First-principles data

Ge₄In₂Sr₃ (No. 12); r2SCAN meta-GGA; states at the Fermi level per eV per atom of its element (Sr 4d): 0.051; states at the Fermi level per eV per atom of its element (In 5s): 0.012; states at the Fermi level per eV per atom of its element (In 5p): 0.019; states at the Fermi level per eV per atom of its element (Ge 4s): 0.008; states at the Fermi level per eV per atom of its element (Ge 4p): 0.083
CsCl-type TlYb; r2SCAN meta-GGA; states at the Fermi level per eV per atom of its element (Yb 5d): 0.39; states at the Fermi level per eV per atom of its element (Yb 4f): 0.56; states at the Fermi level per eV per atom of its element (Tl 6s): 0.037; states at the Fermi level per eV per atom of its element (Tl 6p): 0.40